Calculated properties

Task: estimate the PBE result for zinc blende BP (space group F-43m).
Answer: one-third of the trace of the high-frequency dielectric tensor 9.128, isotropically averaged refractive index n(λ → ∞) 3.021 and optical birefringence (extraordinary minus ordinary) 0.000
Experiment gives it an electronic permittivity of 8.2 (zinc-blende) and a refractive index of 3.1 (zincblende, 300 K).

Q: What does PBEsol give for RbSnCl3 (rubidium tin chloride) (space group P21/m) (remark: doubtful)?
A: The one-third of the trace of the high-frequency dielectric tensor is 3.455 and the isotropically averaged refractive index n(λ → ∞) is 1.859.

Q: What does PBEsol give for ordered NaTa0.5Nb0.5O3 (space group Fm-3m)?
A: The one-third of the trace of the high-frequency dielectric tensor is 5.692, the isotropically averaged refractive index n(λ → ∞) is 2.386 and the optical birefringence (extraordinary minus ordinary) is 0.000.

Q: What does LDA give for ordered LiTa0.5Nb0.5N2 (space group C2/m) (remark: doubtful)?
A: The one-third of the trace of the high-frequency dielectric tensor is 11.06 and the isotropically averaged refractive index n(λ → ∞) is 3.326.

Task: estimate the PBE result for BAl2N3 (space group Cm).
Answer: one-third of the trace of the high-frequency dielectric tensor 4.775

Task: estimate the PBE result for ordered MgSn0.5Ge0.5O2 (space group Pm).
Answer: one-third of the trace of the high-frequency dielectric tensor 4.796 and isotropically averaged refractive index n(λ → ∞) 2.190

Task: estimate the PBE result for ordered Zn0.5Cd0.25Hg0.25S (space group P-42m) (remark: doubtful).
Answer: one-third of the trace of the high-frequency dielectric tensor 7.238 and isotropically averaged refractive index n(λ → ∞) 2.690

Task: estimate the PBEsol result for ordered SrZr0.5Ti0.5O3 (space group Fm-3m).
Answer: one-third of the trace of the high-frequency dielectric tensor 5.352, isotropically averaged refractive index n(λ → ∞) 2.313 and optical birefringence (extraordinary minus ordinary) 0.000